{"formula": "heavily In-doped 4H-SiC (P6_3mc) with 2.08% substitution on the C sublattice (1.0×10²¹ cm⁻³)", "case": "periodic array of neutral dopants, site beside 4 Si (hexagonal), at the undoped r2SCAN lattice, site symmetry 3m, no spin-orbit coupling", "xc": "LAK on r2SCAN geometries", "remark": "not checked against measurements; another form is close in energy, and other methods may prefer it", "calculated mean energy of the lowest minority-spin In p level in the gap (above the valence band edge) [eV]": 1.41, "calculated bottom of the lowest minority-spin In p level in the gap (above the valence band edge) [eV]": 1.36, "calculated top of the lowest minority-spin In p level in the gap (above the valence band edge) [eV]": 1.43, "filling of the lowest minority-spin In p level in the gap [%]": 100, "share on In of the lowest minority-spin In p level in the gap [%]": 31}